First-principles data

ΔSCF r2SCAN predicts that the OV⁰ defect in cubic SiC with C on three side sites at a strain of (−1.5%, −1.5%, +1%) has a zero-phonon line energy of 1.138 eV.
ΔSCF with r2SCAN (spin-purified singlet) gives hBN with C on B(0,0) B(1,0) B(1,1) N(0,0) N(1,0) N(2,1) at (0, +1.4)% strain a zero-phonon line energy of 1.951 eV.
Our DFT code (r2SCAN) predicts that the negatively charged NV center in diamond has a zero-phonon line energy of 2.009 eV, a Huang–Rhys parameter S of 2.58, an excited-state radiative lifetime of 22.9 ns and a z component of the Stark dipole of 2.55 D.
VASP (PBE, k-mesh) predicts that the OV⁰ defect with cap-site Sn in 3C-SiC strained by (+0.4%, −0.6%, 0%) has a zero-phonon line energy of 1.069 eV, a Huang–Rhys parameter S of 1.34 and an excited-state radiative lifetime of 69.6 ns.